Calculated properties

[r2SCAN+SOC] Hf2TaNb3C6 [#164], neutral vacant Hf site, vs. pure elements, 36 atoms/cell (remark: doubtful: it includes the strain energy of another functional's geometry): defect formation energy = 6.46 eV
[GW (G0W0 from r2SCAN)] CsNa2H2F [Immm]: calculated width of the largest electronic gap close to E_F = 5.276 eV, calculated energy gap between occupied and unoccupied states = 5.276 eV
[r2SCAN+SOC] Ba2PtSi [#38], substitutional Cs on the Ba site (next to 6 Ba, 3 Pt and 4 Si), 1 in every 16 substituted (remark: doubtful: it includes the strain energy of another functional's geometry): energy of substitution = 1.12 eV
[HSE06] PtCoO2 [#166], substitutional Mo on the Co site, 1 in every 7 substituted (remark: doubtful: it includes the strain energy of another functional's geometry): energy of substitution = 0.79 eV
[HSE06] beta-Y2Si2O7 [C2/m], Nb substituting for Si, 1 in 6: calculated width of the largest electronic gap close to E_F = 4.074 eV, calculated energy gap between occupied and unoccupied states = 2.101 eV, M_tot per cell = 1 Bohr magnetons
[vdW-DF-C09] TiPt2S2Se4 [#164], neutral vacant Se site (site 2 of 2), vs. pure elements, 36 atoms/cell (remark: doubtful: it includes the strain energy of another functional's geometry): defect formation energy = 2.21 eV
[HSE06] Ru3Ir [#194], substitutional Fe on the Ru site, 1 in every 18 substituted: energy of substitution = 0.05 eV
[PBEsol] MgY5Sc4 [P4/mmm], (101) surface, 10.2 Å film: γ_surf = 1.15 J m⁻²